Computed values

| formula | system | theory | remark | bulk modulus K (VRH) [GPa] | Hill-averaged shear modulus [GPa] |
|---|---|---|---|---|---|
| polar orthorhombic (Pca21) ZrO2 with In on 3.12% of the cation sites and Nb on 3.12% of the cation sites | stress-free, one quasi-random Zr30InNbO64 cell | r2SCAN | not checked against measurements | 198 | 104 |
| polar orthorhombic (Pca21) Hf0.5Zr0.5O2 with Ge on 6.25% of the cation sites | stress-free, one quasi-random Hf15Zr15Ge2O64 cell | r2SCAN+rVV10 | not checked against measurements; uncertain, as one strain is very soft | 197 | 99 |
| strontium-doped tetragonal ZrO2 (space group P42/nmc) with Sr on 3.12% of its cation sites and compensating vacancies on 1.56% of its O sites | fully relaxed, single Zr31SrO63 SQS | r2SCAN+rVV10 | not checked against measurements | 187 | 68 |
| polar orthorhombic (Pca21) ZrO2 with Ta on 6.25% of the cation sites and N on 3.12% of the anion sites | stress-free, one quasi-random Zr30Ta2O62N2 cell | HSE06 | not checked against measurements | 207 | 109 |
| zinc-doped tetragonal ZrO2 (space group P42/nmc) with Zn on 6.25% of its cation sites and compensating vacancies on 3.12% of its O sites | fully relaxed, single Zr30Zn2O62 SQS | r2SCAN+rVV10 | not checked against measurements | 174 | 64 |
| polar orthorhombic (Pca21) HfO2 | cell relaxed to zero stress | r2SCAN+rVV10 | not checked against measurements | 230 | 122 |
| P21/c-phase ZrO2 with 3.12% of cation sites Al, 3.12% of cation sites Ga and 1.56% of O sites vacant to compensate charge | fully relaxed, single Zr30AlGaO63 SQS | r2SCAN+rVV10 | not checked against measurements | 187 | 84 |
| tetragonal ZrO2:Al,W (P42/nmc, 12.5% Al and 6.25% W relative to all cations) | fully relaxed, single Zr26Al4W2O64 SQS | r2SCAN+rVV10 | not checked against measurements; the tetragonal cell is distorted, and is tetragonal only on average | 185 | 65 |
| Hf0.5Zr0.5O2:Zn (6.25 cat%) in the monoclinic P21/c phase with compensating V_O on 3.12% of sites | fully relaxed, single Hf15Zr15Zn2O62 SQS | r2SCAN+rVV10 | not checked against measurements | 182 | 90 |
| polar orthorhombic (Pca21) HfO2 with In on 6.25% of the cation sites and Nb on 6.25% of the cation sites | fully relaxed, single Hf28In2Nb2O64 SQS | r2SCAN | not checked against measurements | 209 | 112 |
| Pca21-phase HfO2 containing Ce on 12.5% of the cation sites, the dopants grouped on adjacent sites | σ = 0, Hf28Ce4O64 supercell | PBEsol | not checked against measurements | 214 | 103 |
| polar orthorhombic (Pca21) HfO2 with Ta on 12.5% of the cation sites and compensating vacancies on 3.12% of the cation sites | stress-free, one quasi-random Hf27Ta4O64 cell | LDA | not checked against measurements | 218 | 113 |
| La–Al co-doped polar o-phase Hf0.5Zr0.5O2 (Pca2_1) with La on 3.12% and Al on 3.12% of cation sites, compensated by vacancies on 1.56% of O sites | fully relaxed, single Hf15Zr15LaAlO63 SQS | r2SCAN | not checked against measurements | 194 | 104 |
| Pca2₁ HfO2 with Zr on 50% of cation sites, the dopants filling neighbouring cation planes one after another along a | σ = 0, Hf16Zr16O64 supercell | r2SCAN+rVV10 | not checked against measurements | 221 | 116 |
| La–Ce co-doped polar o-phase Hf0.5Zr0.5O2 (Pca2_1) with La on 12.5% and Ce on 6.25% of cation sites, compensated by vacancies on 3.12% of O sites | fully relaxed, single Hf13Zr13La4Ce2O62 SQS | PBEsol | not checked against measurements; the polar phase is strongly distorted | 198 | 84 |
| Y–Ga co-doped polar o-phase ZrO2 (Pca2_1) with Y on 6.25% and Ga on 6.25% of cation sites, compensated by vacancies on 3.12% of O sites | fully relaxed, single Zr28Y2Ga2O62 SQS | r2SCAN | not checked against measurements; the polar phase is strongly distorted | 194 | 83 |
| polar orthorhombic (Pca21) ZrO2 with Gd on 12.5% of the cation sites and Nb on 12.5% of the cation sites | stress-free, one quasi-random Zr24Gd4Nb4O64 cell | HSE06 | not checked against measurements; the polar phase is strongly distorted; uncertain, as one strain is very soft | 140 | 63 |
| polar o-HfO2 with 6.25% of the cations replaced by Sr and 3.12% of the O sites left vacant as compensation | fully relaxed, single Hf30Sr2O62 SQS | LDA | not checked against measurements | 213 | 103 |
| ferroelectric orthorhombic (Pca2_1) Hf0.5Zr0.5O2 with 6.25% uncompensated oxygen vacancies (per O site) | fully relaxed, single Hf16Zr16O60 SQS | LDA | not checked against measurements | 204 | 106 |
| polar orthorhombic (Pca21) ZrO2 with In on 3.12% of the cation sites and Ta on 3.12% of the cation sites | fully relaxed, single Zr30InTaO64 SQS | r2SCAN+rVV10 | not checked against measurements | 208 | 108 |
| Ga/P co-substituted HfO2 (monoclinic, P21/c) with cation fractions of 9.38% and 9.38%, respectively | fully relaxed, single Hf26Ga3P3O64 SQS | r2SCAN+rVV10 | not checked against measurements | 187 | 82 |
| polar orthorhombic (Pca21) Hf0.5Zr0.5O2 with La on 6.25% of the cation sites, Ti on 3.12% of the cation sites and compensating vacancies on 1.56% of the O sites | stress-free, one quasi-random Zr15Hf14La2TiO63 cell | r2SCAN | not checked against measurements | 179 | 94 |
| monoclinic (P21/c) Hf0.5Zr0.5O2 with Fe on 12.5% of the cation sites and compensating vacancies on 3.12% of the O sites | stress-free, one quasi-random Hf14Zr14Fe4O62 cell | r2SCAN+rVV10 | not checked against measurements | 199 | 87 |
| polar orthorhombic (Pca21) ZrO2 with 12.5% Ce on the cation sites, the dopants filling adjacent cation planes in turn, normal to the b axis | σ = 0, Zr28Ce4O64 supercell | r2SCAN | not checked against measurements | 201 | 96 |
| t-Hf0.75Zr0.25O2 (space group P42/nmc) with uncompensated vacancies on 1.56% of the O sublattice | fully relaxed, single Hf24Zr8O63 SQS | r2SCAN+rVV10 | not checked against measurements | 205 | 72 |
| polar o-Hf0.5Zr0.5O2 with 6.25% of the cations replaced by Cr and 1.56% of the O sites left vacant as compensation | fully relaxed, single Hf15Zr15Cr2O63 SQS | HSE06 | not checked against measurements | 197 | 102 |
| polar o-ZrO2 with 12.5% of the cations replaced by Lu and 3.12% of the O sites left vacant as compensation | fully relaxed, single Zr28Lu4O62 SQS | r2SCAN | not checked against measurements; uncertain, as one strain is very soft | 201 | 84 |
| orthorhombic Pca2_1 ZrO2:Ge with Ge on 6.25% of cation sites and the dopants put into adjacent cation planes in turn, the planes normal to the polar phase's c axis | σ = 0, Zr30Ge2O64 supercell | r2SCAN+rVV10 | not checked against measurements; uncertain, as one strain is very soft | 188 | 69 |
| tetragonal P42/nmc HfO2 with Ce substituting 9.38% of the cations | fully relaxed, single Hf29Ce3O64 SQS | r2SCAN+rVV10 | not checked against measurements | 202 | 68 |
| polar orthorhombic HfO2 containing Si on 3.12% of cation sites and uncompensated V_O on 1.56% of O sites | fully relaxed, single Hf31SiO63 SQS | r2SCAN | not checked against measurements | 208 | 108 |
| monoclinic (P21/c) Hf0.5Zr0.5O2 where Gd occupies 3.12% of the cation sites and F occupies 1.56% of the anion sites | fully relaxed, single Zr16Hf15GdO63F SQS | r2SCAN+rVV10 | not checked against measurements | 177 | 96 |
| polar orthorhombic (Pca21) HfO2 with Gd on 6.25% of the cation sites, Ti on 3.12% of the cation sites and compensating vacancies on 1.56% of the O sites | stress-free, one quasi-random Hf29Gd2TiO63 cell | LDA | not checked against measurements | 231 | 107 |